Computed values

| crystal | space group | case | method | remark | result |
|---|---|---|---|---|---|
| Ag3Cu3Sn2 | Pm | Au substituting for Ag (site 3 of 3), 1 in 12 | DFT (PBEsol) | - | unit cell dimension a 4.886 Å; lattice constant b 4.431 Å; c 5.959 Å; mean distance between the dopant and its 12 nearest neighbours 2.886 Å; change in cell volume per atom 0.064 % |
| AlBN$_2$ | - | (11$\bar{2}$0) surface slab, about 9 Å thick ({110} on the underlying cubic axes), with As for the outermost N | DFT (PBE) | - | average nearest-neighbour interatomic distance 1.648 Å; thickness d from the bottommost to the topmost atom 9.219 Å; separation between a replacement atom and the closest atom in the rest of the thin film 2.094 Å |
| LuCu$_5$ | I$\bar{4}$m2 | Y dopant on a Lu site (YLu), under -2% of biaxial strain in the (001) plane, 1 in 4 | DFT (PBEsol) | - | N(E) within ~0.4 eV of E$_F$ 0.463 states/eV per atom |
| molybdenum diphosphide | C2/m | (100) surface, 14.7 Å film | DFT (PBE) | - | work function Φ 4.5 eV |
| Zn$_3$SeTe$_2$ | Imm2 | - | DFT (PBEsol) | - | volume 26 Å^3/atom |
| WMoGeSi$_3$ | Amm2 | - | SevenNet-l3i5 (machine-learned potential) | - | lowest ω$_{opt}$(Γ) (< 0 if imaginary) 76.61 cm⁻¹ |
| Co4AlSiO8 | F-43m | - | DFT (PBEsol) | - | volume 10 Å^3/atom |
| WMo$_2$C$_3$ | Cm | - | DFT (r2SCAN) | - | unit cell dimension a 7.581 Å; lattice constant b 2.915 Å; c 5.788 Å; theoretical density 10.95 g/cm³; average nearest-neighbour interatomic distance 2.194 Å; lattice angle β of the conventional cell 102.5 degrees |
| hexagonal rhodium monoboride | - | (10$\bar{1}$0) surface, 11.6 Å film | PBE+rVV10L | doubtful: it includes the strain energy of another functional's geometry | specific surface energy 2.8 J/m^2 |
| CdZn$_2$SSe$_2$ | Cm | - | DFT (PBE) | - | ΔE$_f$ -0.7 eV atom⁻¹ |
| Pb$_2$SeTe | P1 | neutral Te on the Pb site (TePb) (site 5 of 6), 24-atom cell, from the pure elements | DFT (r2SCAN) | - | E$_{form}$ 2.1 eV |
| PtNiGeSi | Pmc21 | (010) surface, 6.0 Å film | DFT (PBEsol) | - | N(E) within ~0.2 eV of E$_F$ 0.626 states/eV per atom |